Calculated properties

We ran ωB97M-V/C-PCM//B3LYP-D4 on the hydrolysis of the Si–O bond of Si(CH3)(OH)2-OSi(OH)3 (a low-k organosilicate cluster model) in aqueous solution (pure water, 3 explicit water molecules added, via the associative pathway) (remark: this method missed its lab check) and found that its Gibbs energy barrier at 25 °C (largest rise from the reactants or any minimum reached first) is 106.7 kJ/mol and its log10 of the Eyring rate per bond in s⁻¹ (25 °C, in pure water) is -5.9.

We ran r²SCAN-D4/SMD//B3LYP-D4 on Si–C bond scission in Si(OSiH3)(OH)2-CH3, a molecular model of low-k organosilicate glass, via acidic hydrolysis with H3O⁺ in water (3 added explicit waters, c(etchant) = 1 mol/L, direct no-adduct path instead of the lowest path located) (remark: this method missed its lab check; probably too high, as the hydronium must stay beside the bond) and found that its Gibbs energy barrier at 25 °C (largest rise from the reactants or any minimum reached first) is 174.1 kJ/mol.

When the cleavage of the Si–O bond by aqueous HF2⁻ in the Si(OH)F2-OSiH3 cluster model of SiO2 (extra explicit waters: 3, etchant: 1 M, mechanism: associative) is calculated with ωB97M-V/C-PCM//B3LYP-D4 (remark: this method missed its lab check), the Gibbs energy barrier at 25 °C (largest rise from the reactants or any minimum reached first) is 34.3 kJ/mol and the log10 of the Eyring rate per bond in s⁻¹ (25 °C, 1 mol/L of etchant) is 6.8.

When the aqueous cleavage of the Si-O bond of Si(OH)3-OCH3 (a cluster model of deposited SiO2) by water (3 further explicit waters, in pure water, associative path) is calculated with LC-ωPBE-D3(BJ)/SMD//B3LYP-D4 (remark: this method missed its lab check), the Gibbs energy barrier at 25 °C (largest rise from the reactants or any minimum reached first) is 87.2 kJ/mol and the log10 of the Eyring rate per bond in s⁻¹ (25 °C, in pure water) is -2.5.

When the aqueous cleavage of the Si-O bond of Si(OH)3-OTi(OH)3 (a cluster model of a silicate of Ti) by water (helped by H3PO4) (3 further explicit waters, etchant at 1 mol/L, an alternative to the lowest path found, associative path) is calculated with LC-ωPBE-D3(BJ)/SMD//B3LYP-D4 (remark: this method missed its lab check; the metal has fewer neighbors than in many solids, so may react far more easily than its film; the metal may hold too few waters; forms with a further bridge, which can be much lower, were left out), the Gibbs energy barrier at 25 °C (largest rise from the reactants or any minimum reached first) is 87.5 kJ/mol.

When Ga-N cleavage by aqueous acetic acid in a Ga(OH)2(H2O)-NHGa(OH)2(H2O) cluster representing GaN (3 added explicit waters, c(etchant) = 1 mol/L, via initial addition of the new group to the metal) is calculated with ωB97M-V/SMD//B3LYP-D4 (remark: this method missed its lab check; the metal has fewer neighbors than in many solids, so may react far more easily than its film; the metal may hold too few waters; ωB97M-V's barriers on metals are below measured ones; forms with a further bridge, which can be much lower, were left out), the Gibbs energy barrier at 25 °C (largest rise from the reactants or any minimum reached first) is 48.1 kJ/mol and the log10 of the Eyring rate per bond in s⁻¹ (25 °C, 1 mol/L of etchant) is 4.4.

We ran ωB97M-V/SMD//B3LYP-D4 on the aqueous Si-Si bond oxidation reaction Si(SiH3)2(OH)-SiH3 + H2O2 (cluster model of silicon) (no further explicit waters, etchant at 1 mol/L, one-step oxidation) (remark: this method missed its lab check; a closed shell was kept, though an open one is lower; probably too high, as this functional overestimates saddles with a long O-O bond) and found that its Gibbs energy barrier at 25 °C (largest rise from the reactants or any minimum reached first) is 150.8 kJ/mol, its log10 of the Eyring rate per bond in s⁻¹ (25 °C, 1 mol/L of etchant) is -13.6 and its log10 of the second-order Eyring rate constant per bond in L mol⁻¹ s⁻¹ (25 °C, dilute limit) is -13.6.

When the aqueous cleavage of the Ga-P bond of Ga(OH)2(H2O)-PH2 (a cluster model of GaP) by HF (4 further explicit waters, etchant at 1 mol/L, an alternative to the lowest path found, a path on which the metal first binds the new group) is calculated with r²SCAN-D4/SMD//B3LYP-D4 (remark: this method missed its lab check; the metal has fewer neighbors than in many solids, so may react far more easily than its film; the metal may hold too few waters; ωB97M-V's barriers on metals are below measured ones), the Gibbs energy barrier at 25 °C (largest rise from the reactants or any minimum reached first) is 60.4 kJ/mol.

We ran r²SCAN-D4/SMD//B3LYP-D4 on the cleavage of the Si–N bond by aqueous OH⁻ in the Si(OH)3-NHSi(CH3)3 cluster model of SiCN (extra explicit waters: 3, etchant: 1 M, mechanism: associative) (remark: this method missed its lab check; ωB97M-V's Si-N barriers are far below those from measured etch rates) and found that its Gibbs energy barrier at 25 °C (largest rise from the reactants or any minimum reached first) is 53.0 kJ/mol and its log10 of the Eyring rate per bond in s⁻¹ (25 °C, 1 mol/L of etchant) is 3.5.

We ran DLPNO-CCSD(T)/CBS//B3LYP-D4 plus ωB97M-V/SMD solvation on the aqueous-phase F⁻ attack that cleaves the Si–N bond of the SiN_x model cluster Si(NHSiH3)(NH2)2-NH2 (extra explicit waters: 3, etchant: 1 M, mechanism: associative) (remark: this method missed its lab check; ωB97M-V's Si-N barriers are far below those from measured etch rates) and found that its Gibbs energy barrier at 25 °C (largest rise from the reactants or any minimum reached first) is 77.0 kJ/mol and its log10 of the Eyring rate per bond in s⁻¹ (25 °C, 1 mol/L of etchant) is -0.7.

When the aqueous cleavage of the Si-O bond of SiF3-OH by OH⁻ (with 3 extra explicit water molecules and 1 M etchant, via an associative route other than the lowest route identified) is calculated with r²SCAN-D4/SMD//B3LYP-D4 (remark: this method missed its lab check), the Gibbs energy barrier at 25 °C (largest rise from the reactants or any minimum reached first) is 55.1 kJ/mol.

When the Ge–Si oxidation reaction between HO2⁻ and the GeH2(SiH3)–SiH3 molecular cluster model of SiGe in aqueous solution (3 additional explicit water molecules, 1 M etchant, stepwise oxidation) is calculated with LC-ωPBE-D3(BJ)/SMD//B3LYP-D4 (remark: this method missed its lab check; ωB97M-V's barriers for Ge and SiGe are far above those from measured etch rates), the Gibbs energy barrier at 25 °C (largest rise from the reactants or any minimum reached first) is 68.6 kJ/mol and the log10 of the Eyring rate per bond in s⁻¹ (25 °C, 1 mol/L of etchant) is 0.8.

We ran ωB97M-V/SMD//B3LYP-D4 on the combined attack of H3PO4 and H3O⁺ on a SiF3-OSi(OH)3 cluster representing SiO2 with Si–O bond rupture in aqueous medium (extra explicit H2O: 3, etchant: 1 mol/L, preassociated, mechanism: associative, path: alternative to lowest found) (remark: this method missed its lab check) and found that its Gibbs energy barrier at 25 °C (largest rise from the reactants or any minimum reached first) is 53.1 kJ/mol.

We ran ωB97M-V/SMD//B3LYP-D4 on the Mo–O bond-breaking reaction of the MoO3 model cluster MoO2(OH)-OMoO2OH with HO2⁻ (O–O bond retained) in water (3 added explicit waters, c(etchant) = 1 mol/L, via initial addition of the new group to the metal) (remark: this method missed its lab check; the vibrations don't confirm a saddle; the metal has fewer neighbors than in many solids, so may react far more easily than its film; the metal may hold too few waters; ωB97M-V's barriers on metals are below measured ones; forms with a further bridge, which can be much lower, were left out) and found that its Gibbs energy barrier at 25 °C (largest rise from the reactants or any minimum reached first) is 49.7 kJ/mol and its log10 of the Eyring rate per bond in s⁻¹ (25 °C, 1 mol/L of etchant) is 4.1.

We ran r²SCAN-D4/SMD//B3LYP-D4 on splitting of Si(CH3)2(OH)–OH (a cluster mimicking low-k organosilica) at the Si–O bond by HF2⁻ under aqueous conditions (extra explicit waters: 3, etchant: 1 M, mechanism: associative) (remark: this method missed its lab check) and found that its Gibbs energy barrier at 25 °C (largest rise from the reactants or any minimum reached first) is 62.4 kJ/mol and its log10 of the Eyring rate per bond in s⁻¹ (25 °C, 1 mol/L of etchant) is 1.9.

When the aqueous oxidation of the Ga-Sb bond of GaCl2(H2O)-SbH2 (a cluster model of GaSb) by Br2 (3 further explicit waters, etchant at 1 mol/L, multistep oxidation) is calculated with PBE0-D3(BJ)/SMD//B3LYP-D4 (remark: this method missed its lab check; rough, as its top isn't a saddle; B3LYP-D4 and ωB97M-V disagree, so the saddle may be misplaced; the metal has fewer neighbors than in many solids, so may react far more easily than its film; the metal may hold too few waters; ωB97M-V's barriers on metals are below measured ones), the Gibbs energy barrier at 25 °C (largest rise from the reactants or any minimum reached first) is 16.5 kJ/mol and the log10 of the Eyring rate per bond in s⁻¹ (25 °C, 1 mol/L of etchant) is 9.9.